compound	symmetry	functional	result
trigonal NaSb4Te7	#164	r2SCAN+rVV10	incompressibility 32 GPa
orthorhombic Dy-123(001) slab	#47	RPBE	E_ads(O) from RPBE 2.42 eV; RPBE Ead(OH) 0.71 eV; difference in adsorption energy (O minus OH) calculated with the RPBE functional 1.71 eV